First-principles data

amorphous SiO2 with 4.1 OH per nm², band of the bend of OH bonded to Si (mixed with the Si-O stretch of OH bonded to Si; the higher in wavenumber of 2 such; one mode per cell) at the reacting site before the step O-H* + O-SiCl3* → (O)2SiCl2* + HCl (earlier: SiCl4 binds at O-H and loses Cl as HCl), 1.5 nm² cell
functional: r2SCAN+rVV10
remark: such values missed their lab check in r2SCAN+rVV10; one small patch, and a learned potential made the glass
harmonic vibrational wavenumber ν̃: 1065 1/cm